| Compound | Symmetry | Case | Functional | Remark | Result |
|---|---|---|---|---|---|
| normal Si-Si linkage near the interface of Si-lattice-matched strained Si0.5Ge0.5(001) with SiO2 | - | 1.6 Å into the Si0.5Ge0.5 from interface 1, total charge 0, reaction: Si-Si + H2 → Si-H + H-Si | HSE06 + transition-state theory with a kT/h prefactor | one path at one site in one model; the reactants have a lower arrangement; not checked against measurements | log10 of the forward rate constant (s⁻¹) from the ZPE-corrected barrier at 125 °C -7.6; log10 of the forward rate constant (s⁻¹) from the ZPE-corrected barrier at 400 °C 1.0 |
| α-cristobalite SiO2(101) with 4.9 single silanols per nm² | - | band of the O-C stretch of CH3 bonded to O (mixed with the skeletal bend at Si bonded to C and three O; 2 modes per cell) at the reacting site after the step O-H* + Si(nPr)(OMe)3 → O-Si(nPr)(OMe)2* + MeOH, 1.6 nm² cell | r²SCAN+rVV10 | such values missed their lab check in r2SCAN+rVV10; the product may have lower forms | lowest harmonic frequency in the band 1086 cm-1; harmonic wave number of the uppermost mode in the band 1097 cm-1 |
| Si(001)-(2×1):H surface, apart from the reacting sites | - | reaction I* + H* → HI(g) (recombinative desorption) at the two atoms of one dimer (Ge-I and Ge-H), A = 2.36 nm² per surface cell | transition-state theory on rev-vdW-DF2//r²SCAN+rVV10 | r2SCAN+rVV10 missed its lab check on barriers; a lower path may exist; a spin crossing wasn't calculated | log10(k/s⁻¹) at 400 °C -1.9; log10(k/s⁻¹) at 600 °C 1.8; log10(k/s⁻¹) at 800 °C 4.1; log10(k/s⁻¹) at 1000 °C 5.7 |
| OH-terminated a-MoO3 (4.1 OH/nm²) as a model for molybdenum native oxide | - | reaction Ru(C6H6)(chd) → Ru(C6H6)* + chd (Ru(C6H6)(chd) = (benzene)(1,3-cyclohexadiene)ruthenium), surface cell area 1.46 nm², p = 10 Pa | transition-state theory on HSE06-D3(BJ)//r²SCAN+rVV10 | r2SCAN+rVV10 missed its lab check on sticking probabilities; a lower path may exist; an upper limit; from a constrained structure, not a true saddle; one patch of a glass that a learned potential made; with estimated vibrations | log10(net TOF / s⁻¹) at 150 °C, without competing reactions -9.6; log10(net TOF / s⁻¹) at 250 °C, without competing reactions -5.7; log10(net TOF / s⁻¹) at 350 °C, without competing reactions -4.8; log10(net TOF / s⁻¹) at 450 °C, without competing reactions -4.4 |
| monoclinic hafnium(IV) oxide | P21/c | F_{i}-Al_{Hf} associate, charge -1, spin 1/2, about C1 symmetry, nucleus: Hf with 7 O at 2.08 to 2.28 Å and 1 F at 2.12 Å, 2.19 Å from the atom with the most spin | HSE06 hybrid DFT | this charge is never the stable one; the isotropic part lacks core polarization | hafnium-177 hyperfine interaction tensor eigenvalue closest to zero -21.5 MHz; intermediate-magnitude principal value of the ¹⁷⁷Hf hyperfine tensor -21.9 MHz; ¹⁷⁷Hf principal hyperfine coupling constant (largest in magnitude) -24.5 MHz |
| gaseous SiH2Br | - | name: bromosilyl radical | ωB97M-V without VV10//ωB97X-D3(BJ) | not checked against measurements | mean static electronic polarizability ⟨α⟩ 7.96 Å³ |
| decomposition of surface-bound CH2CHCHCH2O to surface-bound CH2CHCHCHO and hydrogen adatom on Ru(0001) | - | - | RPBE//rev-vdW-DF2 | - | barrier height from the adsorbed reactant to the transition state 0.51 eV |
| oxygen vacancy with 2 incorporated hydrogen atoms near the interface of amorphous Al2O3 on amorphous InGaZnO4 | - | 1.6 Å from interface 2 on the amorphous InGaZnO4 side | r2SCAN meta-GGA | one site in one model; includes a wider rearrangement of the stack; a lower structure may be missing; not checked against measurements | binding energy against dissociation into 2 free H atoms (positive = bound), with charge +2 conserved 5.10 eV |
| clean W(110) | - | tetrakis(dimethylamido)hafnium adsorbed on a full inhibitor layer of methanesulfonic acid (bound by MeSO3H → CH3SO3* + ½ H2; 6.1 per nm²), A = 1.48 nm² per cell | optB88-vdW//r²SCAN+rVV10 | not checked against measurements | energy of molecular adsorption, with negative values meaning bound -0.96 eV |
| bare GaN(10-10) | - | etch step NF3(g) → 3 F (each on 1 Ga) + N (on 1 N), which frees N2 (NF3 breaking its N-F bond), 0.99 nm² cell | transition-state theory on RPBE//r²SCAN+rVV10 | not checked against measurements | decadic logarithm of the barrier-crossing frequency per vacant site in s⁻¹ from the gas at 1 Torr and 25 °C -3.3; decadic logarithm of the barrier-crossing frequency per vacant site in s⁻¹ from the gas at 1 Torr and 250 °C -0.8; decadic logarithm of the barrier-crossing frequency per vacant site in s⁻¹ from the gas at 1 Torr and 600 °C 0.7 |
| the reaction CHCHCCH* → CHCCH* + CH* on Si-terminated hexagonal MoSi2(10-11) | - | - | harmonic transition-state theory on rev-vdW-DF2 | this method missed its lab check on barriers | log10(k_f/s⁻¹) at 200 °C -2.5; log10(k_f/s⁻¹) at 300 °C 0.3; log10(k_f/s⁻¹) at 400 °C 2.3; log10 of the backward rate constant in site⁻¹ s⁻¹ at 300 °C and unit coverages 0.0 |
| Zr4NiP | P4/mcc | r2SCAN structure | r²SCAN with spin–orbit coupling | - | a-axis ρ₀λ figure of merit in the constant-mean-free-path approximation 20.3 ×10⁻¹⁶ Ω m²; ρ₀λ product along c (constant mean free path approximation) 15.6 ×10⁻¹⁶ Ω m²; ρ×λ figure of merit (constant mean free path, from the isotropic average of the conductivity tensor) 18.4 ×10⁻¹⁶ Ω m² |
| gas-phase dissociative electron attachment e⁻ + As(tBu)Cl2 → AsCl2⁻ + tBu | - | - | ωB97M-V//ωB97X-D3(BJ) | not checked against measurements; a ground state's spin is unsure | reaction threshold energy from thermochemistry at 0 K 0.71 eV |
| product complex of the gas-phase silylation Mo(N(CH3)2)4 + SiH4 → Mo(N(CH3)2)3(SiH3) + HN(CH3)2 | - | multiplicity: singlet | ωB97X-D3(BJ) | - | ΔS with respect to the free reactants at 298 K and 1 bar -145.2 J/(mol K); Hirshfeld charge of the first reactant fragment 0.15 e |
| the reaction cyclo[CCHCHCHCH]* → CHCHCHCCH* on Si-terminated IrSi(011) (axes b < a < c) | - | - | harmonic transition-state theory on rev-vdW-DF2 | this method missed its lab check on barriers; the barrier may be too low, as DFT didn't follow the whole path | log10(k_f/s⁻¹) at 200 °C 2.1; log10(k_f/s⁻¹) at 300 °C 4.0; log10(k_f/s⁻¹) at 400 °C 5.3; log₁₀ of the backward rate constant k_b (s⁻¹) at 300 °C 5.5 |
| single W-for-Al substitution in the surface plane of CoAl(110) with mixed Al/Co termination | - | - | BEEF-vdW on rescaled rev-vdW-DF2 geometries | the same calculation in rev-vdW-DF2 missed its lab check on pure metals | substitution energy E_sub (W on the Al site, elemental solid reference states) 1.67 eV; solute segregation energy (zero at the corresponding site 4.1 Å deep, negative where this site is more stable) 0.03 eV |
| aqueous cleavage of the Si-O bond of Si(OSi(OH)3)F2-OSi(OH)3 (a cluster model of SiO2) by water | - | +3 explicit H2O, pure H2O, associative | r²SCAN-D4/SMD//B3LYP-D4 | this method missed its lab check | relative Gibbs energy of the pre-reactive complex (25 °C, separated reactants as zero) -9.3 kJ/mol; Gibbs energy of activation Δ‡G for TS1 measured from the isolated reactants (formation of the Si-O bond, 25 °C) 16.8 kJ/mol; Gibbs free energy of the first intermediate (adduct) relative to the separated reactants at 25 °C 15.6 kJ/mol; Gibbs free energy change from the separated reactants to the second intermediate, an adduct, at 25 °C 21.0 kJ/mol; Gibbs energy ΔG at 25 °C of transition state 3 (silicon–oxygen bond cleavage accompanied by hydrogen transfer) referenced to infinitely separated reactants 27.5 kJ/mol; product-complex free energy at 25 °C, referenced to the free reactants 0.8 kJ/mol |
| Al-doped rutile TiO2 with 2 Al replacing Ti and 1 O vacancy per 8 formula units | - | monodomain (001) epilayer, +1% biaxial strain, most stable arrangement identified, sp. gr. Cm, ideal rutile crystal axes a ≤ b, constant-strain conditions at 0 K | DFT (PBEsol) | the same calculation in r2SCAN+rVV10 missed its lab check; undoped rutile TiO2 comes out much too soft | lowest principal value of the static dielectric constant κ 25.4; intermediate principal static relative permittivity 31.2; max. principal static k-value 82.6 |
| the reaction Ir(hfac)(CO)2* → Ir(CF3C(O)CC(CF3)O)(CO)2* + H* on Ir(111) | - | hfac: hexafluoroacetylacetonate | r²SCAN+rVV10//rev-vdW-DF2 | the same calculation in rev-vdW-DF2 missed its lab check | barrier height from the adsorbed reactant to the transition state 1.05 eV; E_TS − E(gas-phase reactant) -2.57 eV |
| bare monoclinic ZrO2(001) | - | surface O atom (bonded to 2 Zr; 0.2 Å below the surface's top heavy atom; one of 8 alike) | PBEsol ΔSCF on r²SCAN+rVV10 geometries | its lab check passed, but had no case like this; the surface is metastable, as it has a lower form | vacuum-referenced O 1s core-level binding energy calibrated against one experimental peak 535.03 eV; ΔBE(O 1s) vs. the substrate peak -0.78 eV |
| Ti cluster with 2 atoms on Ta(110) | - | lowest-lying isomer found, unreacted with the support | RPBE | the same calculation in r2SCAN+rVV10 missed its lab check | energy released per atom when isolated adatoms aggregate into the cluster (positive if exothermic) 0.16 eV; binding energy of one atom to the rest of the adsorbed cluster, relative to an isolated adatom (positive if bound) 0.32 eV; excess energy per atom relative to the bulk metal 0.22 eV; average energy per atom needed to remove all atoms of the cluster from the surface to vacuum as free atoms 4.59 eV |
| first transition state in the aqueous cleavage of the Zn-O bond of Zn(OH)(H2O)2-OIn(OH)2(H2O) (a cluster model of an oxide of In, Ga, Zn or Sn, such as IGZO or ITO) by HF2⁻ | - | 3 further explicit waters, etchant at 1 mol/L, a path on which the metal first binds the new group; at this point: Zn-F forms | B3LYP-D4/C-PCM | - | distance between the central Zn and the leaving O 2.045 Å; unsigned wavenumber of the imaginary mode 101 cm-1; Zn-F distance (forming bond) 2.553 Å; angle between the incoming and leaving groups at the reaction center 69 degrees |
| product complex of the vapor-phase ligand redistribution InF3 + Si2H6 → InHF2 + SiH3SiH2F | - | multiplicity: singlet | ωB97X-D3(BJ) | - | r(Si–F) for the bond made in the reaction 1.68 Å; MBO of the Si–F bond that forms in the reaction 0.82 |
| clean Cu(111) | - | tricarbonyl(1,3-cyclohexadiene)ruthenium adsorbed, A = 0.88 nm² per cell | rev-vdW-DF2//r²SCAN+rVV10 | this method missed its lab check on desorption; a lower, reacted state exists | energy of molecular adsorption, with negative values meaning bound -0.60 eV |